First-principles data

Formula	Space group	Method	net magnetic moment μ [μB per atom]
CsAgICl	Cmc21	r²SCAN+rVV10	0.00
BaGe3	P63/mmc	PBEsol	0.00
lithium molybdate	I-4	r2SCAN	0.00
Ag3CuI3Br	R3m	r²SCAN+rVV10	0.00
RbBrCl4	C2/m	r²SCAN+rVV10	0.00
Lu4B6O15	R3	r2SCAN	0.00
Ta3Al	Pm-3n	r2SCAN	0.00
TlSnI3	Cmcm	r²SCAN+rVV10	0.00
ruarsite (RuAsS)	P21/c	r2SCAN	0.00
K2Na2Ag2Se3	I4mm	HSE06	0.00
Ca2GeO4	Pnma	HSE06	0.00
ReAsO6	R-3	r2SCAN	0.00
GeNCl	Pmmn	r²SCAN+D4	0.00
HfTe3	P21/m	r²SCAN+D4	0.00
B2 ruthenium aluminide	Pm-3m	r2SCAN	0.00
Li2Sn3	P4/mmm	r2SCAN	0.00